Ag3Sn (100) (Pmmn)/Ru (10-11) (P63/mmc) stack; r²SCAN+rVV10; work of separation 3.16 J/m²; shortest distance across 2.62 Å; contact potential -0.506 eV
InAlSe3 in P61; r²SCAN+rVV10; net moment 0.00 μB per atom